Calculated properties

Crystal & Symmetry & Case & experimental value & Theory & Remark & Result \\
\hline
Zr2TaSe6 & C2/m & sheet, 2 layers & - & HSE06+D3(BJ) & - & average DOS within approximately ±0.2 eV of the Fermi level 0.267 states/eV per atom \\
high-pressure clinoenstatite (magnesium metasilicate) & C2/c & point defect H$_{O}$ (4-fold site), 1 out of 24 & - & r2SCAN+D3(BJ) & - & cell spin magnetic moment 1 Bohr magnetons; highest spin moment of any atom 0.128 Bohr magnetons \\
cobalt zinc germanide Co$_{3}$Zn$_{2}$Ge$_{2}$ & - & (0001) surface slab, ≈13-Å-thick layer with the outermost Zn substituted by Ag, indices in the ordered crystal's lattice basis & - & PBEsol & - & computed bandgap 0.00 eV \\
Hf$_{2}$CBi & P6$_{3}$/mmc & - & - & SevenNet-0 (machine-learned potential) & - & lowest zone-center optical phonon frequency (negative if imaginary) 30.44 1/cm \\
Ca3Al2O6 & I4/mmm & - & - & r2SCAN & - & unit-cell parameter a 3.655 Å; lattice constant c 18.89 Å \\
TiCoAl$_{2}$ intermetallic & P4/mmm & - & - & LDA & - & average DOS within approximately ±0.4 eV of the Fermi level 0.767 states/eV per atom \\
Co3AlSi5 & C2/c & (110) surface, 9.7 Å film & - & HSEsol & doubtful: it includes the strain energy of another functional's geometry & surface formation energy 2.49 J/m² \\
Y$_{4}$CoAg intermetallic & C2/c & (110) face, 13.5-Å-thick slab & - & rMS-RPBEl & doubtful: it includes the strain energy of another functional's geometry & surface formation energy 0.80 J/m² \\
Pb3O4 & P42/mbc & - & formation enthalpy -172.4 kcal/mol (291 K) & BEEF-vdW & doubtful: it includes the strain energy of another functional's geometry & heat of formation -1.09 eV per atom \\
CaPt7Sb2P2 & I4/mmm & neutral Sb vacancy, 24-atom cell & - & PBEsol & doubtful: the average over energy may be far from the value at the Fermi level itself, and can even change the other way & average DOS within approximately ±0.4 eV of the Fermi level 0.366 states/eV per atom \\
copper(III) fluoride & P6$_{3}$22 & point defect V$_{F}^{0}$, 24-atom supercell & - & PBE0 & doubtful & computed largest spacing between adjacent energy levels near the Fermi level 2.002 eV; computed electronic gap between occupied and empty levels 2.002 eV; highest spin moment of any atom 1.209 Bohr magnetons \\
β-lithium aluminum hydride (001) surface & - & 7.8-Å-thick slab & - & HSEsol & - & computed bandgap 5.30 eV \\